First-principles data

Crystal  Symmetry  System  Theory  Remark  Result
hydroxyl-terminated α-Al2O3(0001) (15.3 μ-OH/nm²)  -  band of the antisymmetric C-H stretch of CH2 bonded to two C (mixed with the symmetric C-H stretch of CH3 bonded to C; one mode per cell) at the reacting site after the step O-H* + Ru(EtCp)2 → O-Ru(EtCp)* + EtCpH, 1.4 nm² surface cell  DFT-PBEsol  such values missed their lab check in r2SCAN+rVV10; the product may have lower forms  vibrational frequency in the harmonic approximation 2938 cm-1
germanium  -  B-S pair (B_{Ge}–S_{Ge}), at the measured lattice, charge +1, C3v symmetry, local vibrational mode: the highest of 2, 2-fold degenerate  DFT-PBEsol  -  ω_harm (64-site cell, 1 k-point) 621 cm-1
pristine Ru(0001)  -  band of the umbrella of CH3 bonded to In (2 modes per cell) at the reacting site after the step InMe3 → InMe2* + Me*, 1.0 nm² surface cell  r²SCAN+rVV10  such values missed their lab check in r2SCAN+rVV10; the product may have lower forms  intensity-weighted band centre (harmonic) 1127 cm-1; harmonic frequency of the deuterated isotopologue (D replacing H) 864 cm-1
α-cristobalite SiO2(101) with 4.9 single silanols per nm²  -  band of the symmetric C-H stretch of CH3 bonded to Si (2 modes per cell) at the reacting site after the step O-H* + SiMe3(NC4H8) → O-SiMe2(NC4H8)* + CH4, 1.6 nm² cell  r²SCAN+rVV10  such values missed their lab check in r2SCAN+rVV10; the product may have lower forms  intensity-weighted band centre (harmonic) 3016 cm-1; anharmonic wavenumber estimated from a Morse potential 2890 cm-1; harmonic frequency of the deuterated isotopologue (D replacing H) 2167 cm-1
cubic (zinc-blende) ZnS(110) with H2S adsorbed two-thirds molecularly and one-third dissociatively as SH and H, at one molecule per surface Zn site  -  band of the antisymmetric Hf-Cl stretch of Cl bonded to Hf (one mode per cell) at the reacting site after the step S-H* + HfCl4 → S-HfCl3* + HCl, 1.2 nm² surface cell  r²SCAN+rVV10  the product may have lower forms  vibrational frequency in the harmonic approximation 343 cm-1; harmonic frequency of the deuterated isotopologue (D replacing H) 343 cm-1
pristine Al(111)  -  band of the symmetric N-C stretch of CH3 bonded to N (one mode per cell) at the reacting site before the step SiMe3* → SiMe2* + Me* (earlier: SiMe3(NMe2) dissociates at its bond to NMe2), 1.1 nm² surface cell  r²SCAN+rVV10  such values missed their lab check in r2SCAN+rVV10  vibrational frequency in the harmonic approximation 905 cm-1; harmonic frequency of the deuterated isotopologue (D replacing H) 801 cm-1
pristine Ir(111)  -  gain peak (mostly the Si-H stretch of SiH bonded to three Ir) in the infrared difference spectrum (after less before, reacting groups only, field normal to the surface, 20 cm-1 line width) of the step SiH2Cl* → SiH2* + Cl* (earlier: SiH2Cl2 dissociates at its bond to Cl), 1.0 nm² surface cell  r²SCAN+rVV10  such values missed their lab check in r2SCAN+rVV10; one H had left the Si atom beforehand, which the equation doesn't show; the product may have lower forms  vibrational frequency in the harmonic approximation 2209 cm-1
H-terminated Si(100)-(2×1) (one H per dimer atom)  -  band of the C-C stretch of CH bonded to two C and Ru (mixed with the bend of CH bonded to two C and Ru; the higher in wavenumber of 2 such; 2 modes per cell) at the reacting site after the step Si-H* + RuCp2 → Si-Ru(C5H5)* + CpH, 1.2 nm² surface cell  r²SCAN+rVV10  the product may have lower forms  intensity-weighted band centre (harmonic) 1369 cm-1; harmonic frequency of the deuterated isotopologue (D replacing H) 1339 cm-1
hafnium oxide  Pca2_1  C-Si pair (C_{O}–Si_{Hf}), charge +2, at a 4-fold site of O, C1 symmetry, local vibrational mode: the highest of 3, shared by the defect's C and Si  PBEsol at r²SCAN's lattice  its lab check passed, but had no case like this; the structure may be metastable in r2SCAN  ω_harm (96-site cell, 1 k-point) 944 cm-1
(0001) face of beta-Si3N4 carrying 6.0 NH2 sites and 6.0 NH sites per nm²  -  band of the bend of NH bonded to two Si (one mode per cell) at the reacting site after the step N-HfCl3* + N2H4 → N-HfCl2(NHNH2)* + HCl (earlier: HfCl4 binds at N-H and loses Cl as HCl), 1.5 nm² surface cell  rev-vdW-DF2  such values missed their lab check in r2SCAN+rVV10; the product may have lower forms  vibrational frequency in the harmonic approximation 1143 cm-1
zinc selenide  -  Cl-N pair (Cl_{Se}–N_{Se}), charge 0, Cs symmetry, local vibrational mode: the 3rd highest of 4, mainly a stretch of Zn-N  DFT (r2SCAN)  -  vibrational frequency in the harmonic approximation 513 cm-1; ω_harm (64-site cell, 1 k-point) 517 cm-1; harmonic frequency ω with nitrogen-15 substituted for the defect's nitrogen-14 atom 498 cm-1
diamond(111) with 1 ML of H (one on each surface C atom)  -  band of the C-H stretch of CH bonded to three C (the higher in wavenumber of 2 such; 3 modes per cell) at the reacting site after the step C-H* + Hf(NMe2)4 → C-Hf(NMe2)3* + HNMe2, 0.9 nm² surface cell  rev-vdW-DF2  the product may have lower forms  intensity-weighted band centre (harmonic) 2931 cm-1
ordered Hf0.5Zr0.5O2  Pc  N-Sr pair (N_{O}–Sr_{Hf}), polar orthorhombic phase, Hf and Zr in alternate (001) planes, charge +1, at a 3-fold site of O, C1 symmetry, local vibrational mode: the only one  RPBE at r²SCAN's lattice  its lab check passed, but had no case like this  vibrational frequency in the harmonic approximation 890 cm-1
4H-SiC  P63mc  Mg on Si's site next to interstitial F, 4H polytype, charge +1, C1 but nearly Cs symmetry, local vibrational mode: the 4th highest of 5, in a phonon gap  DFT (r2SCAN)  its lab check passed, but had no case like this; the ground state's spin is unsure  vibrational frequency in the harmonic approximation 668 cm-1; harmonic wavenumber ν̃ of the ²⁶Mg-labelled defect (²⁶Mg replacing ²⁴Mg) 662 cm-1; harmonic frequency with ¹³C replacing one ¹²C atom 1.46 Å from the defect's F 660 cm-1
zinc-blende InP  F-43m  interstitial O, charge 0, C1 but nearly Cs symmetry, local vibrational mode: the 3rd highest of 5 found about its light atoms, mostly of atoms other than the defect's O  RPBE at r²SCAN's lattice  the defect has a further local mode, which wasn't calculated; may lie within the host's longitudinal optical band  ω_harm (64-site cell, 1 k-point) 354 cm-1
cubic scandium oxide  -  F-N pair (F_{O}–N_{O}), charge 0, C1 symmetry, local vibrational mode: the only one, mainly a stretch of Sc-N  PBEsol at r²SCAN's lattice  its lab check passed, but had no case like this; may lie within the host's longitudinal optical band  vibrational frequency in the harmonic approximation 710 cm-1
wurtzite GaN  P63mc  P on N's site next to S on N's site, charge +1, C1 symmetry, local vibrational mode: the 2nd highest of 3, in a phonon gap  RPBE at r²SCAN's lattice  its lab check passed, but had no case like this  vibrational frequency in the harmonic approximation 478 cm-1
CuAu-I ordered In0.5Ga0.5As  -  C-C pair (C_{As}–C_{As}), In and Ga in alternate (001) planes (the real alloy is mostly random), charge +2, C1 symmetry, local vibrational mode: the 2nd highest of 4 found about its light atoms  RPBE at r²SCAN's lattice  -  ω_harm (64-site cell, 1 k-point) 407 cm-1
aluminum nitride  -  B-Si pair (B_{Al}–Si_{Al}), charge -1, C1 symmetry, local vibrational mode: the highest of 4, mainly a stretch of N-Si  HSE06 at r²SCAN's lattice  -  vibrational frequency in the harmonic approximation 980 cm-1
pristine Co(0001)  -  band of the Mo-Cl stretch of Cl bonded to Mo (one mode per cell) at the reacting site after the step MoO2Cl2 → MoOCl2* + O*, 0.8 nm² surface cell  r²SCAN+rVV10  such values missed their lab check in r2SCAN+rVV10; the product may have lower forms  vibrational frequency in the harmonic approximation 391 cm-1